Computed values

We ran r2SCAN meta-GGA on orthorhombic ErPdGa2 (No. 63) and found that its formation enthalpy is -0.9 eV/atom.